Computed values

crystal; case; method; remark; result
thermal ALD of CoSi2 on Co/Si-terminated CoSi2(110) from CoCl2, then Si3H8; doses: 10 Pa for 2 s then 100 Pa for 10 s, with 5 s purges; a mean-field microkinetic model on rev-vdW-DF2 (worse than guessing on published processes); "this model missed its lab check; growth may be false or begin too cold, as the functionals may put it too far downhill; growth from the precursor alone may be false; some by-products' volatility is assumed; self-limited growth; the amount may depend on the film's assumed reach; growth may be false, as a reactant would probably just condense"; "net Co growth per cycle (100 °C) 21 atoms/nm²; net Si growth per cycle (100 °C) 42 atoms/nm²"
thermal atomic layer deposition of cobalt on Co(0001) from cobalt acetylacetonate (Co(acac)2) and HCOOH; doses: 10 Pa for 2 s then 100 Pa for 10 s, with 5 s purges, acac: acetylacetonate; a mean-field microkinetic model on r²SCAN+rVV10//rev-vdW-DF2 (worse than guessing on published processes); "this model missed its lab check; the model has no sink for the precursor's carbon, so any that stays limits growth; the precursor may be bound too weakly, as this method favours another spin; saturation is unsure, as dense layers rebuild the surface; self-limited growth, with solid C favoured"; net Co growth per cycle (400 °C) 1.4 atoms/nm²